First-principles data

Calculations on tricarbonyl(trimethylenemethane)ruthenium adsorbed on a full inhibitor layer of pyridine (bound by pyridine → C5H4N* + ½ H2; 4.5 per nm²), less one molecule per cell, on clean TiN(100) (1.78 nm² supercell) with transition-state theory on optB88-vdW//r2SCAN+rVV10 (remark: not checked against measurements; with estimated vibrations) yield a log10[k<sub>des</sub>,mol (s⁻¹)] at 150 °C of 11.7 and a log10[k<sub>des</sub>,mol (s⁻¹)] at 250 °C of 12.9.
With ωB97M-V/SMD//B3LYP-D4 with no outer waters, we obtain for [Hf(C<sub>4</sub>H<sub>3</sub>O<sub>6</sub>)(OH)<sub>3</sub>(H<sub>2</sub>O)]²⁻(aq) (distorted octahedral, singlet, ligand bound by 1 alcohol O and 1 carboxyl O, protonated at alcohol O; ligand, in any protonation state: L-tartrate) an E<sub>HOMO</sub> of -9.296 eV, a LUMO energy (may be a diffuse state) of 0.825 eV, a continuum solvation free energy ΔG<sub>solv</sub> of -799.8 kJ/mol and an electric dipole moment with respect to the center of mass of 16.05 D.
Calculations on the reaction Al(py)* + 3 F* → Al vacancy + AlF3(py)(g) (py = pyridine) at a top Al atom (originally bonded to 5 F) on α-AlF3(11-20) (1.39 nm² cell) with RPBE//r2SCAN+rVV10 (remark: not checked against measurements) yield a desorption energy (E<sub>des</sub>) of the etch product of 1.72 eV.
With r2SCAN with half a core hole, we obtain for an O atom (neighbours Zn at 1.94 Å (which has 4 O), In at 2.09 Å (6 O), In at 2.15 Å (6 O), Zn at 2.17 Å (5 O)) in a-InGaZnO (In:Ga:Zn = 4:2:3) (quenched sample no. 2, free of defects, convolved with a 1 eV broadening function, energies calibrated on the observed peak of ZnO) (remark: such values missed their lab check; a learned potential made the glass) an O K-edge XANES onset energy at σ = 0.25 Mb of 531.62 eV, a center of gravity of the O K-edge absorption from 528 to 548 eV of 538.69 eV, a photon energy of the 1st of 3 absorption maxima at the oxygen K edge of 533.7 eV, an O K-edge absorption peak energy (2nd of 3 peaks) of 538.1 eV and an O K-edge photoabsorption peak location (no. 3 of 3) of 540.2 eV.
Calculations on interstitial N in Dy2O3 (Ia-3) with r2SCAN meta-GGA (remark: the guest may have taken a host atom's site) yield a net atomic charge of N from Bader analysis, defect charge state -3 of -1.81 e.
Calculations on Mn-doped polar orthorhombic Hf<sub>0.5</sub>Zr<sub>0.5</sub>O<sub>2</sub> (Pca2₁) with Mn on 6.25% of cation sites and charge-compensating vacancies on 3.12% of O sites (zero stress, one Hf<sub>15</sub>Zr<sub>15</sub>Mn<sub>2</sub>O<sub>62</sub> SQS supercell, coherent switching path through the t-phase) with DFT-LDA (remark: the same calculation in r2SCAN+rVV10 missed its lab check; real films switch at far lower fields) yield a forward intrinsic coercive field (maximum-slope estimate from the switching path) of 9.2 MV/cm and an intrinsic coercive field from max. dE/dP along the path, backward switching of 6.3 MV/cm.
Calculations on an O atom (bonded to 2 In and 2 Zn; 3.71 Å from the defect) at interstitial H (charge -1; as a hydroxyl; nearest metals Zn at 2.7 Å, In at 2.8 Å, Ga at 2.8 Å, In at 3.0 Å and Zn at 3.1 Å) in low-density amorphous InGaZnO<sub>4</sub> (5.24 g/cm³) with r2SCAN meta-GGA (remark: such values missed their lab check; a learned potential made the glass; metals trap two of the electrons, and in HSE06 such forms are almost never as stable as charge +1; includes a lasting rearrangement of the glass) yield a ¹⁷O NMR quadrupolar coupling parameter C_Q of 2.23 MHz and a quadrupole asymmetry parameter η of 0.04.
Calculations on Y-doped polar orthorhombic Hf<sub>0.5</sub>Zr<sub>0.5</sub>O<sub>2</sub> (Pca2₁) with Y on 6.25% of cation sites and charge-compensating vacancies on 1.56% of O sites (biaxially strained (+2%) (001) film, single Hf<sub>15</sub>Zr<sub>15</sub>Y<sub>2</sub>O<sub>63</sub> SQS, coherent polarization reversal by exchange of the polar and nonpolar spacer layers) with DFT-LDA (remark: not checked against measurements) yield an energy of the switched state relative to the initial state, with the dopant sites unchanged of 11.5 meV per formula unit and a ferroelectric polarization P<sub>s</sub> along c, half of the total reversal 2P_s of 45.6 μC cm⁻².
With a mean-field microkinetic model on r2SCAN+rVV10//rev-vdW-DF2 (worse than guessing on published processes), we obtain for NiSi<sub>2</sub> thermal ALD with alternating Ni(CO)<sub>4</sub> and SiH<sub>4</sub> pulses, Ni(CO)<sub>4</sub> first, on Si-terminated NiSi<sub>2</sub>(111) (doses: 10 Pa for 2 s then 100 Pa for 10 s, with 5 s purges) (remark: this model missed its lab check; growth from the precursor alone may be false; the model has no sink for the precursor's carbon, so any that stays limits growth; saturation is unsure, as dense layers rebuild the surface; no growth of NiSi2, with solid SiO2 favoured; that may be false, as this functional puts deposition too far uphill) a net growth per cycle (GPC) of Ni at 100 °C of 0.00 atoms/nm² and a net growth per cycle (GPC) of Si at 100 °C of 0.00 atoms/nm².
Calculations on the [GeCl(H<sub>2</sub>O)<sub>2</sub>]⁺ cation in water (singlet, trigonal-pyramidal structure) with B3LYP-D4/C-PCM with 12 explicit outer waters yield an average Ge–Cl bond length of 2.305 Å, a d<sub>avg</sub>(Ge–OH₂) of 2.013 Å, a number of solute–H···OH₂ hydrogen bonds to the outer waters of 4 and a number of solute–outer water hydrogen bonds with the solute as acceptor of 1.
Calculations on an isolated neutral Cs–Pb atom pair (classical trajectories on the repulsive branch of the lowest potential curve found, at the stated c.m. energy) with scalar-relativistic PBE0 (remark: not checked against measurements) yield a momentum-transfer cross section at 100 eV of 6.53 Å², a momentum-transfer cross section at 300 eV of 4.15 Å², a momentum-transfer cross section at 1000 eV of 2.39 Å² and a momentum-transfer cross section at 3000 eV of 1.33 Å².
Calculations on the transition state of the gas-phase ligand exchange VOCl3 + Si2H6 → VH(O)Cl2 + SiH3SiH2Cl (singlet path) with ωB97X-D3(BJ) yield an absolute frequency of the imaginary mode of 283 cm^-1, a vanadium–silicon interatomic distance for the additional bond joining the reactants of 3.01 Å, a MBO(V–Si) for the additional bond between reactants 1 and 2 of 0.25 and a Σq_Hirshfeld (atoms of reactant 1) of -0.09 e.